DFT results

Crystal & Space group & System & Method & Remark & Result \\
\hline
Cu23ZnThAs7S32 & Cm & - & r2SCANh & - & calculated band gap 0.84 eV \\
ZrRuTe & F-43m & (111) surface & r²SCAN & may be polar & surface energy 1.59 J/m2 \\
orthorhombic Mg2IrO4 & Imma, orthorhombic & - & r²SCAN & - & energy of formation -2.03 eV/atom \\
trigonal Ca36RhN11Te18 & P321, trigonal & - & HSEsol & - & net moment 0.00 μB/atom \\
orthorhombic NiB & Pnma, orthorhombic & (101) facet, spin-paired calculation & r²SCAN & - & surface energy 2.02 J/m2 \\
orthorhombic CdV7F16 & Immm, orthorhombic & - & r2SCAN+U & - & volume 12.8 Å³/atom \\
GeAs2O7 & P21/c & - & r2SCAN+rVV10, averaged at 300 K & - & mean hole mass 6.78 mₑ \\
monoclinic CuSi2N3 & Cc, monoclinic & - & r²SCAN & - & bulk modulus 227 GPa \\
CaTi4Sn3O12 & R-3 & - & r²SCAN & - & energy of formation -2.71 eV/atom \\
orthorhombic Zr3Ru2OsB3 & Amm2, orthorhombic & - & r²SCAN & - & net moment 0.00 μB/atom \\
tetragonal BaLaMgAsO6 & P42/mmc, tetragonal & - & r²SCAN & - & density 6.54 g/cm³; cohesive energy 5.51 eV/atom \\
rhombohedral Ag4TiNb3O12 & R3c, rhombohedral & - & r²SCAN & - & energy of formation -2.03 eV/atom \\
KLi9Ba17Sc9Ge12Si6 & Pmm2 & - & r2SCAN+rVV10 & - & net moment 0.00 μB/atom \\
quaternary Heusler MnCoNiGa & - & - & r²SCAN & - & volume 11.8 Å³/atom \\
orthorhombic Sc12Co2IrSnSi2 & Immm, orthorhombic & - & r²SCAN & - & net moment 0.00 μB/atom \\
triclinic Sn7Nb12O44 & P-1, triclinic & (001) facet & r²SCAN & - & surface energy 1.19 J/m2 \\
Li2CdSiSe4 & P-421m & - & r2SCAN's harmonic phonons, and in part a learned potential's expansion of a structure that it relaxed and DFT didn't & - & zero-point shift of the gap, with r2SCAN's phonons -198 meV; shift of the gap at 300 K from the static crystal's, with r2SCAN's phonons -408 meV; change of the gap with temperature near 300 K, with r2SCAN's phonons -1.023 meV/K \\
tetragonal Ag5AuAl4Si4O18 & I41/amd, tetragonal & - & r²SCAN & - & net moment 0.00 μB/atom \\
trigonal Mg2BeAsBr3 & P-3m1, trigonal & - & r²SCAN & - & energy of formation -1.26 eV/atom \\
orthorhombic Ni6GeB2 & Immm, orthorhombic & (121) facet, spin-paired calculation & r²SCAN & - & surface energy 1.99 J/m2 \\
ilmenite-type TiSnO3 & R-3, rhombohedral & - & r2SCAN+rVV10 & - & electron self-trapping energy 0.38 eV; depth of the self-trapped electron's level 1.06 eV \\
tetragonal Zr3NiCu4 & P4/mmm, tetragonal & - & r²SCAN & - & bulk modulus 137 GPa \\
monoclinic Ba3RuO6 & P21/c, monoclinic & - & r2SCAN+rVV10 & - & largest atomic moment 1.04 μB; magnetisation 0.00 T; lead of parallel spins over the best other order -1 meV per magnetic atom \\
orthorhombic Ba5(BO3)3Br & C2221, orthorhombic & - & r2SCAN+U ΔSCF, scaled to measurement & - & estimated energy of Ce³⁺'s lowest 4f-5d absorption 3.45 eV \\